{"compound": "a-InGaZnO₄ obtained at a quenching rate of 270 K ps⁻¹", "system": "In atom (bonded to 5 O at 2.07 to 2.33 Å) (the lower in coupling of 2 such), quenched, defect-free, sample ID 4", "method": "r2SCAN with semicore states", "remark": "such values missed their lab check, which had only other elements; a learned potential made the glass", "quadrupole coupling C_Q of ¹¹⁵In [MHz]": 164}